Calculated properties

formula; space group; case; functional; remark; transverse orbital magnetoresistance Δρ/ρ (averaged over three axes, with field times mean free path at 100 T nm) [%]; transverse orbital magnetoresistance Δρ/ρ (averaged over three axes, with field times mean free path at 1000 T nm) [%]; longitudinal orbital magnetoresistance Δρ/ρ (averaged over three axes, with field times mean free path at 100 T nm) [%]; longitudinal orbital magnetoresistance Δρ/ρ (averaged over three axes, with field times mean free path at 1000 T nm) [%]
palladium zinc selenide (Pd5ZnSe); P4/mmm, no. 123; r²SCAN geometry; PBEsol + Boltzmann transport with a constant mean free path; not checked against measurements; 1.8; 56; 0.72; 14